{"formula": "O_i near the a-SiO₂/a-InGaZnO₄ interface", "case": "host a-InGaZnO₄, depth from interface 1: 3.7 Å, bonded neighbors: 1 O at q = +2, 2 Ga and 1 In at q = -2", "xc": "TASK", "remark": "one site in one model; the glass itself may hold the carrier; includes a wider rearrangement of the stack; the defect moves or rebonds away from this site; not converged with the cell's size; its depth differs with its charge; the same calculation in HSE06 missed its lab check", "defect level (+2/0) above E_V of a-InGaZnO₄ [eV]": 0.91, "defect level (0/-2) above E_V of a-InGaZnO₄ [eV]": 0.96}
{"formula": "C on O's site with added H near the interface of amorphous HfO2 on amorphous InGaZnO4", "case": "1.0 Å into the amorphous InGaZnO4 from interface 2", "xc": "r2SCAN", "remark": "one site in one model; one charge is only metastable; the same calculation in HSE06 missed its lab check", "defect level (+1/0) above E_V of a-InGaZnO₄ [eV]": 3.08}
{"formula": "near-interface N_O in an a-Al₂O₃/a-InGaZnO₄ stack", "case": "mixed Al/Ga/In coordination (1/1/1), 0.6 Å inside a-InGaZnO₄ from interface 2", "xc": "HISS", "remark": "one site in one model; the glass itself may hold the carrier; not converged with the cell's size; the same calculation in HSE06 missed its lab check", "defect level (+1/0) above E_V of a-InGaZnO₄ [eV]": 2.57}